formula, case, functional, remark, result
CH₂CHCH₂ on Mo(110), in-plane cell area 1.12 nm², RPBE//rev-vdW-DF2, "a forced packing, past saturation", "E_f per adsorbate at 6.2 nm⁻² (average, referenced to CH₄(g) and H₂(g)) 3.85 eV; E_f per adsorbate at 7.1 nm⁻² (average, referenced to CH₄(g) and H₂(g)) 4.26 eV"
SiH overlayer on tetragonal MoSi₂(112) with Si termination, in-plane cell area 1.24 nm², r²SCAN+rVV10//rev-vdW-DF2, not checked against measurements; the surface itself rearranges, "E_f per adsorbate at 13.7 nm⁻² (average, referenced to SiH₄(g) and H₂(g)) -0.01 eV"